Simulation summary

crystal	system	method	remark	Fermi level above the conduction band edge (undoped host with as many electrons in rigid bands) [eV]	density of states at the Fermi level (undoped host with as many electrons in rigid bands) [per eV per cm³]
Bi-substituted SiGe (F-43m, 0.926% Bi occupancy on the Ge site, 2.2×10²⁰ cm⁻³)	ordered alloy, periodic array of neutral dopants, at the undoped r2SCAN lattice, no spin-orbit coupling	r²SCAN	not checked against measurements	0.105	3.1e+21